DFT results

Q: What does r²SCAN ΔSCF on r²SCAN+rVV10 geometries give for a surface Ti atom (bonded to 5 N, and to C of the adsorbate; level with the adsorbate-free surface's top heavy atom; one of 2 alike) beside reacted NiCp2 (split into C5H5Ni (on N) and C5H5 (on Ti)) on bare TiN(100) surface (surface concentration Γ = 0.86 nm⁻²) (remark: its lab check passed, but had no case like this; other products may be lower)?
A: The core-level Ti 2p3/2 binding-energy shift (relative to the substrate's own line) is 0.22 eV, the initial-state part of the Ti 2p3/2 shift (relative to the substrate's own line) is 0.33 eV and the final-state (screening) part of the Ti 2p3/2 shift (relative to the substrate's own line) is -0.11 eV.

Task: estimate the HSE06 ΔSCF on r²SCAN+rVV10 geometries result for a Ti atom (in F3Ti; bonded to 3 F, and to 2 O of the surface) of the adsorbed product of the step O-H* + TiF4 → O-TiF3* + HF on surface-hydroxylated anatase TiO2(001) (4.7 OH_t/nm²) (surface concentration Γ = 0.78 nm⁻²) (remark: not checked against measurements; the real surface's full reconstruction is left out; the product may have lower forms; less sure, as electrons probably drifted into a level that the hole pulls down; less sure for a transition metal in a compound).
Answer: core-level Ti 2p3/2 binding-energy shift (relative to Ti bonded to 4 F in gaseous TiF4) -3.19 eV

Task: estimate the r²SCAN ΔSCF on r²SCAN+rVV10 geometries result for a surface Ti atom (bonded to 8 Si, and to N of the adsorbate; 0.1 Å above the adsorbate-free surface's top heavy atom; one of 2 alike) beside intact adsorbed Ti(NMe2)4 on pristine C54 TiSi2(001) (surface concentration Γ = 0.64 nm⁻²) (remark: its lab check passed, but had no case like this; the thin slab distorts; the surface is metastable, as it has a lower form; partly dissociated, with a bond stretched by over 18%).
Answer: core-level Ti 2p3/2 binding-energy shift (relative to the substrate's own line) 0.84 eV, initial-state part of the Ti 2p3/2 shift (relative to the substrate's own line) 1.12 eV and final-state (screening) part of the Ti 2p3/2 shift (relative to the substrate's own line) -0.28 eV